Simulation summary

formula, space group, functional, average electron effective mass [m_0]
LiAg3Cl4, #121, WC, 0.38